Simulation summary

Compound  Symmetry  System  Functional  Calculated VBM–CBM gap [eV]
Se5 Sn4 Sr1  Immm  uniaxial [010] strain of -3%  HISS  0.43